| Crystal | Symmetry | Case | Method | Remark | Result | experiment |
|---|---|---|---|---|---|---|
| indium monoselenide (InSe) | Pnnm, orthorhombic | - | r2SCAN50 | - | computed bandgap 4.15 eV | InSe (phase not stated): band gap = 1.2 eV |
| TaAg2 | Cmcm | - | SevenNet-0 (machine-learned potential) | - | θ<sub>D</sub> from elastic constants 214.2 K | - |
| RhCu | R-3m, rhombohedral | - | PBEsol+SOC | - | N(E) within ~0.2 eV of E<sub>F</sub> 1.327 states/eV per atom | - |
| SnGe12Si3 | P3m1 | - | HISS | - | average electron effective mass 0.14 m_0 | - |
| AuGeAs | R3m, rhombohedral | on the lattice of AuSiAs | PBE0 | - | computed E<sub>g</sub>^dir 2.567 eV | - |
| RbScS2O8 | P-3m1 | - | r²SCAN | - | static dielectric constant 7.1 | - |
| Ta<sub>3</sub>ZrW<sub>2</sub>C<sub>3</sub> | P3m1, trigonal | - | WC | - | N(E) within ~0.2 eV of E<sub>F</sub> 0.486 states/eV per atom | - |
| RbKAgRhH<sub>6</sub> | P3m1, trigonal | - | GGA-PBEsol | doubtful | m<sub>h</sub>* (harmonic average over directions) 1.245 m_0 | - |